Calculated properties

1. MoH2Cp2 adsorbed on Mo(321) precovered with 6.6 CO per nm², periodic surface cell of 1.67 square nanometres: r2SCAN+rVV10//rev-vdW-DF2 (remark: the same calculation in rev-vdW-DF2 missed its lab check on clean surfaces; an adsorbate's ring lies on the surface, and has nearly left its metal) surface binding energy of the adsorbate, E_b (negative if bound) -3.69 eV
2. monoclinic ZrO2 in P21/c, C on O's site next to Nb on Zr's site, charge -2, spin 1/2, on the O site with 4 Zr at a mean 2.21 Å, about C1 symmetry, nucleus: O with 2 Zr at 2.05 to 2.12 Å and 1 Nb at 2.10 Å, 2.1 Å from the atom with the most spin: HSE06 hybrid DFT p-projected spin magnetization within the atom's PAW sphere 0.002 electrons
3. alpha-BeO, O vacancy, spin-polarized, total moment 0 μB at charge state 0 and 1 μB at charge state -1: DD-r2SCAN (remark: one charge is never the lowest (negative U); the carrier changes its orbital on the way; from an extrapolated curve; such barriers missed their lab check, and real ones can be far lower) E_b,n (classical, CC diagram, q = 0 before capture) 0.01 eV
4. bixbyite Y₂O₃, complex formed by F on the O site and F on the O site, charge +1, spin 1/2, about C1 symmetry, nucleus: Y with 5 O at 2.21 to 2.35 Å and 1 F at 2.49 Å, 4.07 Å from the atom with the most spin, mean of 2 alike: DD-PBE0 on HSE06 geometries (remark: hardly checked against measurements for such a metal; this charge is never the stable one; the orbital term is left out, and may be large; the isotropic part lacks core polarization) ⁸⁹Y isotropic hyperfine coupling constant -30.7 MHz, ⁸⁹Y uniaxial hyperfine constant (A∥ − a_iso)/2 -3.28 MHz
5. a-Ga-Zn-O (cation ratio Ga:Zn = 1:2), O atom (bonded to 4 Zn; 3.02 Å from the defect) at an O vacancy (charge +2; the missing O was bonded to 1 Ga and 2 Zn; nearest metals Ga at 1.9 Å, Zn at 2.6 Å, Zn at 3.0 Å, Ga at 3.0 Å and Zn at 3.6 Å): HSE06 on r2SCAN geometries (remark: such values missed their lab check; a learned potential made the glass) ¹⁷O C_Q -1.28 MHz
6. isolated Al adatom on Ta(100): DFT (PBEsol) (remark: the same calculation in r2SCAN+rVV10 missed its lab check on metal adatoms) E_ad, free-atom reference (negative for exothermic adsorption) -4.477 eV
7. α-cristobalite SiO₂(101) slab bearing 4.9 single silanols (≡Si-OH) per square nanometer of surface, band of the Hf-O stretch of OH bonded to Al and Hf (mixed with the Al-O stretch of OH bonded to Al and Hf; one mode per cell) at the reacting site after the step Hf-O-H* + AlMe3 → Hf-O-AlMe2* + CH4 (earlier: HfCl4 binds at O-H and loses Cl as HCl, then H2O replaces the grafted group's Cl with OH, releasing HCl (three times)), slab model with a cell area of 1.6 nm²: r2SCAN+rVV10 (remark: such values missed their lab check in r2SCAN+rVV10; the product may have lower forms) harmonic wavenumber 520 cm⁻¹
8. the reaction NiCl2(g) + SiH4(g) → Ni(s) + SiCl2(g) + 2 H2(g): CCSD(T) with measured sublimation enthalpies Δ_rH(298 K) -1.21 eV